With RPBE ΔSCF on r2SCAN+rVV10 geometries, we obtain for a surface Co atom (bonded to 9 Co, and to 2 O of the adsorbate; 0.3 Å above the adsorbate-free surface's top heavy atom) beside the adsorbed product of the step O2 → O* + O* (O2 dissociates at its O-O bond) on clean (0001) surface of cobalt (at a coverage of 1.19/nm²) (remark: its calibration, in a metal, may not carry over; the product may have lower forms; about the mean of a spin-split line) a Co 2p3/2 BE (vs. EF, one-point calibration to experiment) of 778.30 eV.